compound & space group & case & functional & remark & result \\
\hline
gaseous MoCl2I & - & name: dichloroiodomolybdenum & binary-encounter-Bethe (BEB) theory on G0W0 levels//ωB97X-D3(BJ) & not checked against measurements & peak electron-impact TICS 17.4 Å²; peak position of the electron-impact ionization cross section 64 eV \\
(10-10) surface of AlN with one OH group on each outermost aluminum atom and one hydrogen atom on each outermost nitrogen atom & - & reaction O-H* + TiCl4 → O-TiCl3* + HCl (first ligand exchange), A$_{cell}$ = 0.93 nm² & transition-state theory on HSE06-D3(BJ)//r2SCAN+rVV10 & r2SCAN+rVV10 missed its lab check on barriers; a higher saddle may lie on the way; other bonds change too & common logarithm of the rate coefficient in s⁻¹ for reaction from the adsorbed state at T = 100 °C 0.2; common logarithm of the rate coefficient in s⁻¹ for reaction from the adsorbed state at T = 200 °C 2.8; common logarithm of the rate coefficient in s⁻¹ for reaction from the adsorbed state at T = 300 °C 4.5; common logarithm of the rate coefficient in s⁻¹ for reaction from the adsorbed state at T = 400 °C 5.7 \\
aqueous HCl attack on the In-O bond joining In(OH)$_2$(H$_2$O) and OZn(OH)(H$_2$O)$_2$ in a cluster model of an In/Ga/Zn/Sn oxide like IGZO or ITO & - & 3 additional explicit water molecules, 1 M preassociated etchant, incoming ligand binds to the metal first & LC-ωPBE-D3(BJ)/SMD//B3LYP-D4 & this method missed its lab check; the metal has fewer neighbors than in many solids, so may react far more easily than its film; the metal may hold too few waters; ωB97M-V's barriers on metals are below measured ones; forms with a further bridge, which can be much lower, were left out & Gibbs free energy barrier at 25 °C (largest rise from the reactants or any preceding minimum) 38.4 kJ/mol; log10 of the pseudo-first-order Eyring rate constant per bond in s⁻¹ at 25 °C and 1 mol/L preassociated etchant 6.1 \\
GaAlAs$_2$:Te (P-4m2, [Te] = 3.4×10²⁰ cm⁻³, 1.56% of As sites) & - & ordered alloy, neutral dopants in a periodic supercell, undoped r2SCAN lattice parameters, without SOC & TASK on r2SCAN geometries & not checked against measurements & calculated host E$_g$ without dopants 1.992 eV \\
tetragonal P4mm PbZr$_{0.5}$Ti$_{0.5}$O$_3$(001) slab between two Ni-terminated NiAl(001) contacts held at the same potential & - & 16 cation planes thick, ending in (Zr,Ti)O2 below and PbO above, ordered alloy, CsCl-type NiAl strained to fit the film, abrupt single-domain model, polarized away from the top interface & PBEsol with a finer k-mesh on r2SCAN+rVV10 geometries & the same calculation in HSE06 missed its lab check; carriers spilled into the film in r2SCAN+rVV10, so barriers and fields reflect a pinned band edge, not the interface & n-type SBH (polarization away from the interface) 1.42 eV; n-type SBH (polarization into the interface) -0.16 eV; p-type Schottky barrier with polarisation pointing away from the interface 1.00 eV; E$_F$ − E$_V$ at the interface that the polarisation points towards 2.58 eV \\
alpha-quartz SiO2 & P3221 & C on Si's site next to interstitial Cu, charge 0, C1 symmetry, local vibrational mode: the 2nd highest of 3, mainly a stretch of O-C & RPBE at r2SCAN's lattice & its lab check passed, but had no case like this & harmonic frequency 1358 1/cm \\
Si(110) surface with all other sites capped by H & - & band of the antisymmetric deformation of CH3 bonded to Ge (2 modes per cell) at the reacting site before the step CH3* + H* → CH4(g) (at two bonded surface atoms (Ge-CH3 and Ge-H)), 1.3 nm² per periodic cell & DFT (PBEsol) & - & harmonic vibrational frequency (intensity-weighted average) 1371 1/cm \\
orthorhombic TiSi (titanium monosilicide) & Pnma & P interstitial migration, highest TS for [010] diffusion, P coordination: 2 Ti + 2 Si & r2SCAN meta-GGA & - & shortest P-Ti interatomic distance 2.15 Å; shortest P-Si interatomic distance 2.24 Å; distance from P to the nearest ideal Ti lattice site 1.59 Å; phosphorus hopping distance 2.57 Å \\
wurtzite GaN & P63mc & P on N's site next to interstitial Be, charge +1, spin 1/2, about Cs symmetry, nucleus: Ga with 4 N at 1.93 to 2.02 Å, 3.74 Å from the atom with the most spin, mean of 2 alike & r2SCAN on HSE06 geometries & this charge is never the stable one & nuclear quadrupole coupling constant (NQCC) of gallium-69 23.2 MHz; atomic spin population (Voronoi partitioning) 0.010 electrons \\
ordered Hf$_{0.5}$Zr$_{0.5}$O$_2$ & Pc & complex formed by substitutional W on the Hf site and substitutional Al on the Hf site, polar orthorhombic phase, Hf and Zr in alternate (001) planes, charge -2, spin 3/2, about C1 symmetry, nucleus: O with 2 Zr at 2.01 to 2.14 Å and 1 W at 2.07 Å, 2.07 Å from the atom with the most spin & PBEsol on HSE06 geometries & - & ¹⁷O isotropic hyperfine coupling constant -2.01 MHz; anisotropic part b of the ¹⁷O hyperfine interaction (A∥ = a$_{iso}$ + 2b) 1.81 MHz; atomic spin population (Voronoi partitioning) 0.112 electrons \\
β-Si3N4(0001) with 6.0 NH2 and 6.0 NH per nm² & - & etch step (*N)2Si(OH)2 + HF(g) → (*N)SiF(OH)2 + *NH (HF breaking the Si-N back bond; once the site has reacted with 1 H2O; the site also has a dative bond to *NH2), 1.50 nm² cell & r2SCAN+rVV10 & not checked against measurements & pre-reaction adsorption energy (negative = favorable) -0.86 eV \\
aqueous Ge-O scission with H$_3$PO$_4$ as the etching species (Ge(OH)-OGeOH cluster for GeO) & - & 3 extra explicit H2O, [etchant] = 1 M, associative pathway & LC-ωPBE-D3(BJ)/SMD//B3LYP-D4 & this method missed its lab check; the change with temperature is unreliable; counts from a minimum that may not be reached; rough, as its top isn't a saddle & lg(k/s⁻¹) per bond from Eyring theory at 80 °C and c(etchant) = 1 mol/L 8.3; lg(k/s⁻¹) per bond from Eyring theory at 160 °C and c(etchant) = 1 mol/L 7.8 \\
3C-gallium(III) phosphide & - & substitutional Ge on the P site, charge 0, spin 1/2, about C1 symmetry, nucleus: P with 4 Ga at 2.35 to 2.37 Å, 3.91 Å from the atom with the most spin & DD-PBE0 on HSE06 geometries & sensitive to the k-mesh; the isotropic part lacks core polarization & isotropic ³¹P hyperfine coupling constant 17.8 MHz; ³¹P dipolar HFC A$_{dip}$ (A∥ = A$_{iso}$ + 2A_dip) 19.1 MHz \\
MFM capacitor at 0 V (ferroelectric: Pca21 Hf$_{0.5}$Zr$_{0.5}$O$_2$ (001), both electrodes: Ni (001)) & - & film of 6 cation layers, cation-ordered alloy, lattice-matched fcc Ni, sharp interfaces and one domain, cubic fluorite as the P = 0 reference, at the interface from which the polarization points into the film & r2SCAN+rVV10 & not checked against measurements & Zr(film)–Ni(electrode) contacts per unit interface area 11.4 per nm²; min. contact length (film Zr to electrode Ni) 2.88 Å; average Zr–Ni contact length (Zr in the film, Ni in the electrode) 3.23 Å \\
clean AlAs(001)-c(4×4)β & - & reaction PH3(g) → PH2* + H* (dissociative adsorption) at the two atoms of one dimer (bare As and bare As), the dimer is the middle one of its block, 1.28 nm² cell & rev-vdW-DF2//r2SCAN+rVV10 & r2SCAN+rVV10 missed its lab check on barriers; other bonds change too & reverse activation energy 0.52 eV \\
P substituting for Si at the coincidence interface of Pnma NiSi(010) with two sheets of graphene & - & one solute atom per 1.13 nm², matched at 4:21 surface cells, rotated by 12.6°, graphene strained by 2.4% and 1% & r2SCAN+rVV10 & the same calculation in r2SCAN missed its lab check; an idealized interface, with no sites tried inside the graphene & Rice-Wang change in work of separation per solute atom, solute on the NiSi fracture surface (negative if embrittling) 0.02 eV; shift in the work of separation per unit interface area due to segregation, for cleavage leaving the solute on NiSi 0.00 J m⁻² \\
1T-hafnium disulphide & - & Ru in an interstitial position & DD-RSH-CAM & a lower state may be missing; less sure for a partly filled d or f shell; a charge may not be stable; this method missed its lab check & E(1-/0) - E$_{VBM}$ 2.03 eV; E$_{CBM}$ - E(1-/0) 0.03 eV \\
substitutional P at the S site in a freestanding 2H-MoS$_2$ monolayer under a tensile biaxial strain of 2% & - & - & HSE06 hybrid DFT & such sites, shapes and spins missed their lab check & shortest P–Mo interatomic distance at charge -1 2.45 Å; net atomic charge of P from Bader analysis, charge state -1 -0.45 e \\
shorted metal-insulator-metal capacitor with WSi$_2$(110) electrodes and a wurtzite Al$_{0.86}$Sc$_{0.14}$N(0001) dielectric & - & 8 cation planes thick, ordered alloy with zigzag chains of the rarer cation, tetragonal WSi2 strained to fit the film, abrupt single-domain model & LDA on r2SCAN+rVV10 geometries & not checked against measurements; the electrode is strained by up to 7.7%; an electrode reconstructed & electric field across the film thickness (negative when opposing the polarisation) 2.1 MV/cm \\
cassiterite (stannic oxide) & - & substitutional Ni on the Sn site, charge -2, spin 1, about D2h symmetry, nucleus: Sn with 6 O at 2.01 to 2.09 Å, 3.68 Å from the atom with the most spin, mean of 4 alike & r2SCAN on HSE06 geometries & - & atomic spin population (Voronoi partitioning) 0.003 electrons \\
a-HfO$_2$ with F coverage of 6.7 nm⁻² & - & Cl atom (bonded to Al, and to Hf of the surface; one of 2 alike) of intact adsorbed AlCl3, 0.84 nm⁻² coverage & r2SCAN ΔSCF on r2SCAN+rVV10 geometries & its lab check passed, but had no case like this; one small patch, and a learned potential made the glass; the surface is metastable, as it has a lower form & Cl 2p3/2 BE (vs. E$_{vac}$ of the adsorbate-free surface, one-point calibration to experiment) 205.91 eV \\
HfO$_2$/SiO$_2$ on strained Si$_{0.75}$Ge$_{0.25}$(001) lattice-matched in plane to Si & - & O atom (bonded to 2 Si at 1.61 to 1.64 Å with an angle of 132°; 4.2 Å from the defect's centre; 0.8 Å into the amorphous SiO2 from the Si0.75Ge0.25/SiO2 interface at the channel's upper face) at a Si vacancy with added 2 H (charge -1; spin moment 1 μB; 2.5 Å into the Si0.75Ge0.25 from the Si0.75Ge0.25/SiO2 interface at the channel's upper face) in a stack & r2SCAN ΔSCF on HSE06 geometries & atoms' shifts narrowly missed their lab check; one small model of the interface; the alloy is an ordered stand-in; the mean of any spin-split line & O 1s binding energy shift with respect to the average peak position within the amorphous SiO$_2$ on top of the channel without the defect -0.75 eV \\
cubic C (carbon) & Fd-3m & substitutional Ag, net charge 0, spin state S = 3/2, defect symmetry ~Td & r2SCAN on HSE06 geometries & - & total spin population on the Ag atoms 0.51 electrons; total spin population on the C atoms 2.49 electrons \\
low-density amorphous InGaZnO$_4$ (5.24 g/cm³) & - & H atom (of a hydroxyl; nearest O at 0.968 and 2.50 Å; its O has Zn at 2.03 Å (which has 4 O), Zn at 2.12 Å (5 O), In at 2.37 Å (5 O)) at interstitial H (charge -1; as a hydroxyl; nearest metals Zn at 2.5 Å, Zn at 2.6 Å, In at 2.8 Å, Ga at 2.9 Å and Zn at 3.1 Å) & LAK on r2SCAN geometries & such values missed their lab check, which had only other elements; a learned potential made the glass; the structure isn't a minimum in HSE06; metals trap two of the electrons, and in HSE06 such forms are almost never as stable as charge +1 & ²H quadrupole coupling constant C_Q 0.299 MHz; electric field gradient asymmetry parameter 0.05 \\